Crystal, System, Method, Remark, Mean electronic dielectric constant
monoclinic P21/c Hf0.5Zr0.5O2 with 12.5% of the cation sites substituted by W and 6.25% left vacant for charge compensation, "stress-free, one quasi-random Zr14Hf12W4O64 cell", r2SCAN+rVV10, not checked against measurements, 4.85
"Ce-substituted HfO2 (monoclinic, P21/c) with a Ce cation fraction of 3.12%", "stress-free, one quasi-random Hf31CeO64 cell", r2SCAN, not checked against measurements, 4.61
t-HfO2:Ca (P42/nmc) with 3.12% Ca on the cation sublattice and 1.56% charge-compensating V_O on the O sublattice, "clamped to the polar phase's (111) plane at +3% biaxial strain, in its own lowest orientation, one quasi-random Hf31CaO63 cell", LDA, "not checked against measurements; the tetragonal cell is distorted, and is tetragonal only on average", 5.08
Lu-doped monoclinic Hf0.5Zr0.5O2 (P21/c) with Lu on 6.25% of cation sites and charge-compensating vacancies on 1.56% of O sites, "stress-free, one quasi-random Hf15Zr15Lu2O63 cell", PBEsol, not checked against measurements, 5.05
ZrO2 in the polar orthorhombic Pca2_1 structure with Mo replacing 12.5% of the cations and 6.25% of the cation sites left empty for charge compensation, "stress-free, one quasi-random Zr26Mo4O64 cell", r2SCAN, not checked against measurements, 5.13
tetragonal (P42/nmc) Hf0.5Zr0.5O2 with Ca on 6.25% of the cation sites and compensating vacancies on 3.12% of the O sites, "clamped to the polar phase's (001) plane at -2% biaxial strain, in its own lowest orientation, one quasi-random Hf15Zr15Ca2O62 cell", PBEsol, "not checked against measurements; the tetragonal cell is distorted, and is tetragonal only on average", 5.22
cation-codoped polar orthorhombic HfO2 containing Ga (12.5% of cation sites) and Nb (12.5% of cation sites), "stress-free, one quasi-random Hf24Ga4Nb4O64 cell", PBEsol, not checked against measurements, 5.35
"ZrO2:(Ga,F) in the polar Pca2₁ phase, 6.25% cation-site Ga and 3.12% anion-site F", "stress-free, one quasi-random Zr30Ga2O62F2 cell", HSE06, not checked against measurements, 4.57
polar orthorhombic (Pca21) ZrO2 with Ti on 25% of the cation sites, "stress-free, one quasi-random Zr24Ti8O64 cell", LDA, not checked against measurements, 6.07
polar Pca2₁ phase of Hf0.5Zr0.5O2 with 6.25 cat.% C, "stress-free, one quasi-random Hf15Zr15C2O64 cell", HSE06, not checked against measurements, 4.41
Sr-doped monoclinic Hf0.75Zr0.25O2 (P21/c) with Sr on 6.25% of cation sites and charge-compensating vacancies on 3.12% of O sites, "stress-free, one quasi-random Hf23Zr7Sr2O62 cell", r2SCAN, not checked against measurements, 4.52
"Y,Sc-codoped t-ZrO2 (P42/nmc) with 6.25% Y and 6.25% Sc on the cation sublattice and 3.12% of O sites vacant for charge compensation", "stress-free, one quasi-random Zr28Y2Sc2O62 cell", PBEsol, not checked against measurements, 5.45
P21/c monoclinic phase of Hf0.5Zr0.5O2 with Ba dopants on 6.25% of cation sites and Ta co-dopants on 12.5%, "stress-free, one quasi-random Hf13Zr13Ta4Ba2O64 cell", HSE06, not checked against measurements; the monoclinic phase is strongly distorted, 4.40
"tetragonal P42/nmc ZrO2 with In and Ta substituting 12.5% and 12.5% of the cations, respectively", "stress-free, one quasi-random Zr24In4Ta4O64 cell", HSE06, "not checked against measurements; the tetragonal cell is distorted, and is tetragonal only on average", 4.63
tetragonal (P42/nmc) ZrO2 with Bi on 18.8% of the cation sites and compensating vacancies on 4.69% of the O sites, "stress-free, one quasi-random Zr26Bi6O61 cell", LDA, "not checked against measurements; the cell is held, and may deform if free", 5.91
"6.25 cat% Sr-doped t-ZrO2 (P42/nmc) with charge-compensating vacancies on 3.12% of the oxygen sites and dopants filling, one after another, neighboring cation layers normal to the polar-phase b axis", "stress-free, Zr30Sr2O62 cell", r2SCAN+rVV10, not checked against measurements, 4.98
t-ZrO2 (P42/nmc), "clamped to the polar phase's (011) plane at -2% biaxial strain, in its own lowest orientation", r2SCAN+rVV10, not checked against measurements, 5.12
Pca21-phase ZrO2 doped with 3.12% Y and 3.12% Ga (cation-site basis) and containing 1.56% compensating O vacancies (O-site basis), "stress-free, one quasi-random Zr30YGaO63 cell", PBEsol, not checked against measurements, 5.43
t-Hf0.5Zr0.5O2:Pb (P42/nmc) with 9.38% Pb on the cation sublattice and 4.69% charge-compensating V_O on the O sublattice, "stress-free, one quasi-random Zr15Hf14Pb3O61 cell", PBEsol, "not checked against measurements; the tetragonal cell is distorted, and is tetragonal only on average", 5.48
"P21/c ZrO2 co-doped with 3.12% Al and 3.12% Y on the cation sublattice, charge-compensated by vacancies on 1.56% of O sites", "stress-free, one quasi-random Zr30AlYO63 cell", r2SCAN+rVV10, not checked against measurements, 4.80
"tetragonal (P42/nmc) ZrO2:Ga,F with Ga at a cation-site fraction of 3.12% and F at an anion-site fraction of 1.56%", "stress-free, one quasi-random Zr31GaO63F cell", PBEsol, not checked against measurements, 5.50
tetragonal (P42/nmc) HfO2 with Si on 6.25% of the cation sites, "clamped to the polar phase's (001) plane at -1% biaxial strain, in its own lowest orientation, one quasi-random Hf30Si2O64 cell", LDA, "not checked against measurements; the tetragonal cell is distorted, and is tetragonal only on average", 5.05
t-HfO2:Cr (P42/nmc) with 6.25% Cr on the cation sublattice and 1.56% charge-compensating V_O on the O sublattice, "stress-free, one quasi-random Hf30Cr2O63 cell", LDA, "not checked against measurements; the tetragonal cell is distorted, and is tetragonal only on average", 5.20
tetragonal (P42/nmc) ZrO2 with Ba on 6.25% of the cation sites and compensating vacancies on 3.12% of the O sites, "clamped to the polar phase's (111) plane at -2% biaxial strain, in its own lowest orientation, one quasi-random Zr30Ba2O62 cell", r2SCAN, "not checked against measurements; the tetragonal cell is distorted, and is tetragonal only on average", 4.95
Mn-doped monoclinic HfO2 (P21/c) with Mn on 9.38% of cation sites and charge-compensating vacancies on 4.69% of O sites, "stress-free, one quasi-random Hf29Mn3O61 cell", PBEsol, not checked against measurements, 4.96
tetragonal (P42/nmc) Hf0.5Zr0.5O2 with Er on 6.25% of the cation sites and compensating vacancies on 1.56% of the O sites, "clamped to the polar phase's (001) plane at -2% biaxial strain, in its own lowest orientation, one quasi-random Hf15Zr15Er2O63 cell", PBEsol, not checked against measurements, 5.34
cation-codoped polar orthorhombic Hf0.5Zr0.5O2 containing Y (12.5% of cation sites) and Ta (12.5% of cation sites), "stress-free, one quasi-random Hf12Zr12Y4Ta4O64 cell", LDA, not checked against measurements, 5.34
t-HfO2:Ca (P42/nmc) with 6.25% Ca on the cation sublattice and 3.12% charge-compensating V_O on the O sublattice, "clamped to the polar phase's (111) plane at +2% biaxial strain, in its own lowest orientation, one quasi-random Hf30Ca2O62 cell", r2SCAN, "not checked against measurements; the tetragonal cell is distorted, and is tetragonal only on average", 4.60
tetragonal (P42/nmc) ZrO2 with Ce on 6.25% of the cation sites, "clamped to the polar phase's (111) plane at -1% biaxial strain, in its own lowest orientation, one quasi-random Zr30Ce2O64 cell", r2SCAN, not checked against measurements, 5.20
Pca21-phase ZrO2 doped with 6.25% Al and 6.25% Gd (cation-site basis) and containing 3.12% compensating O vacancies (O-site basis), "stress-free, one quasi-random Zr28Al2Gd2O62 cell", LDA, not checked against measurements; a more distorted form of the stress-free polar phase is lower, 5.27
t-Hf0.5Zr0.5O2:Al (P42/nmc) with 12.5% Al on the cation sublattice and 3.12% charge-compensating V_O on the O sublattice, "clamped to the polar phase's (001) plane at -2% biaxial strain, in its own lowest orientation, one quasi-random Hf14Zr14Al4O62 cell", PBEsol, "not checked against measurements; the tetragonal cell is distorted, and is tetragonal only on average", 5.11
polar orthorhombic (Pca21) HfO2 with Fe on 6.25% of the cation sites and compensating vacancies on 1.56% of the O sites, "stress-free, one quasi-random Hf30Fe2O63 cell", PBEsol, not checked against measurements, 5.32